Calculated properties

Ba5Fe8Co2As10 (space group I4/m, #87)
functional: DFT-r2SCAN
formation energy per atom: -0.67 eV per atom

LaPtNbO6 (space group F-43m, #216)
functional: DFT-r2SCAN
formation energy per atom: -2.31 eV per atom

Ta2PtSn3 (space group P3m1, #156)
functional: DFT-r2SCAN
formation energy per atom: -0.20 eV per atom

Mg5CBi2 (space group Pnma, #62)
functional: r2SCAN+rVV10
formation energy per atom: -0.12 eV per atom

rock-salt InAs (space group Fm-3m, #225), no spin
functional: r2SCAN+rVV10
formation energy per atom: -0.16 eV per atom
expt.: InAs (F-43m): formation enthalpy -58.6 kJ/mol (298 K)

Au2RuO5 (space group Cmmm, #65)
functional: DFT-r2SCAN
formation energy per atom: -0.50 eV per atom

Fe2PdSi2 (space group C2/m, #12)
functional: DFT-r2SCAN
formation energy per atom: -0.14 eV per atom

Ga2AlAs3 (space group Cc, #9)
functional: DFT-r2SCAN
formation energy per atom: -0.51 eV per atom